When Ba₄Pt₅Si₃ (R3) is calculated with PBE, the ρ is 8.61 g/cm³, the formation energy ΔE_cp relative to the most competing phases is 55 meV/atom, the energy of cohesion is 4.94 eV per atom and the density of states at the Fermi level is 0.56 per eV per atom.